First-principles data

Task: estimate the DFT-PBEsol result for the (110) surface of ordered NiGe0.5Si0.5 (Pmm2) (9.1 Å film).
Answer: work function 4.61 eV

Task: estimate the DFT (LDA) result for the (11-20) surface of HfMoN2 (P-6m2) (7.2 Å film).
Answer: work function 3.58 eV

Task: estimate the revPBE result for the (110) surface of PtNiSi2 (P4mm) (9.2 Å film).
Answer: work function 4.61 eV

Task: estimate the DFT-PBE result for a film with its surfaces parallel to the (0001) planes of silver (about 14 Å thick, with Rh for the outermost Ag).
Answer: work function 5.31 eV

Q: What does DFT (LDA) give for a nanosheet of Nb2W2MoS10?
A: The work function is 6.04 eV.

Q: What does DFT (r2SCAN) give for the (010) surface of Ta3WMo2 (Amm2) (9.6 Å film)?
A: The work function is 3.88 eV.

Task: estimate the DFT-PBE result for the (10-10) surface of ordered W0.5Mo0.5C (P-3m1) (10.1 Å film).
Answer: work function 4.57 eV

Task: estimate the DFT (r2SCAN) result for a film with its surfaces parallel to the (110) planes of aluminum antimonide (about 9 Å thick, with N for the outermost Sb) (remark: doubtful).
Answer: work function 4.82 eV

Task: estimate the DFT (LDA) result for the (100) surface of HfPtGe2 (Pmn21) (7.6 Å film).
Answer: work function 4.47 eV

Q: What does DFT-PBEsol give for the (11-20) surface of NbGeCSi (P3m1) (7.3 Å film)?
A: The work function is 3.88 eV.

Task: estimate the DFT-PBEsol result for the (11-20) surface of TaMoN2 (P3m1) (6.1 Å film).
Answer: work function 3.91 eV

Q: What does DFT (r2SCAN) give for the (110) surface of LiPd2Sn (Fm-3m) (6.7 Å film)?
A: The work function is 4.10 eV.

Task: estimate the DFT (LDA) result for the (001) surface of CrB-type zirconium monosilicide (5.7 Å film).
Answer: work function 4.05 eV

Q: What does DFT (r2SCAN) give for the (11-20) surface of TlIn (R-3m) (8.7 Å film)?
A: The work function is 3.69 eV.

Q: What does DFT (r2SCAN) give for the (11-20) surface of NbVC (P3m1) (4.5 Å film)?
A: The work function is 3.48 eV.

Task: estimate the DFT-PBE result for the (100) surface of CaMoS2Cl (I-4m2) (3.8 Å film).
Answer: work function 4.54 eV